First-principles data

Calculations on monoclinic Tb3Ni19B10 (space group C2/m, monoclinic) with r2SCAN yield a nearest neighbours (B–B) of 1.80 Å, a nearest neighbours (Ni–B) of 2.02 Å, a nearest neighbours (Tb–Ni) of 2.76 Å and a nearest neighbours (Tb–B) of 2.78 Å.